Simulation summary

1. Zn segregated at the Σ7 (321)[-111] symmetric tilt grain boundary in fcc Cu, on a Cu site at a distance of 0.5 Å from the grain boundary plane, 1 solute atom per 0.96 nm² of boundary: r2SCAN meta-GGA (remark: this method missed its lab check) E_seg relative to a substitutional site in bulk Cu (negative if bound) -0.10 eV